Calculated properties

Within PBEsol on r2SCAN geometries, Sb in solid solution in ditungsten carbide (P-31m, trigonal) (chemical potentials bounded by the elemental phases or spontaneous vacancy formation, competing compounds not considered) (remark: the same calculation in r2SCAN missed its lab check; this route is in doubt) is found to have an equilibrium activation energy of diffusion by W vacancies, from its most stable site (W-rich) of 3.89 eV and an equilibrium activation energy of diffusion by W vacancies, from its most stable site (C-rich) of 3.79 eV.